DFT results

revTPSS gives Mg3Cu2O4Cl2 (I4/mmm, No. 139) (P = 6 GPa) a density of states within about 0.4 eV of the Fermi energy of 0.143 states/eV per atom.
PBEsol predicts that LuPt4P2 (P42/mnm) (on the lattice of LuNi4P2) has a density of states within about 0.4 eV of the Fermi energy of 0.434 states/eV per atom.
LAK predicts that Cu12Sn3Sb (Pmm2, No. 25) has a density of states within about 0.4 eV of the Fermi energy of 0.229 states/eV per atom.
PBEsol predicts that carborundum (Pmm2, No. 25) ((100)-plane biaxial strain: +1.5%) has a density of states within about 0.4 eV of the Fermi energy of 0.135 states/eV per atom, a strain energy of 6.144 meV/atom and a mean biaxial stress (tension positive) of 6.200 GPa.
r²SCAN+rVV10 predicts that TiNbGeSi3 (C222, No. 21) (lattice fixed to that of TiZrGeSi3) has a density of states within about 0.4 eV of the Fermi energy of 0.295 states/eV per atom.
LDA predicts that Ga3N2As (P3m1, No. 156) (lattice fixed to that of Ga3N2P) (remark: doubtful) has a density of states within about 0.4 eV of the Fermi energy of 0.113 states/eV per atom.
LDA gives WCrO6 (P4/nmm, No. 129) a density of states within about 0.4 eV of the Fermi energy of 0.127 states/eV per atom.
r2SCAN gives NbW4GeSi9 (I4mm, No. 107) a density of states within about 0.4 eV of the Fermi energy of 0.180 states/eV per atom.
PBE+D3(BJ) predicts that AuGaTe2 (P-6m2, No. 187) has a density of states within about 0.4 eV of the Fermi energy of 0.481 states/eV per atom.
vdW-DF-C09 gives PdS2 (Pbca) (-0.8% biaxial strain in the (001) plane) (remark: doubtful: it relaxed to a cell whose proportions differ from the given one's by over 8%) a density of states within about 0.4 eV of the Fermi energy of 0.291 states/eV per atom, a strain energy of 0.655 meV/atom and a mean biaxial stress (tension positive) of -0.723 GPa.
AM05 gives BaFe2S3 (Cmcm, No. 63) a density of states within about 0.4 eV of the Fermi energy of 0.571 states/eV per atom.
PBEsol gives Re2MoO9 (P-3m1) a density of states within about 0.4 eV of the Fermi energy of 0.183 states/eV per atom.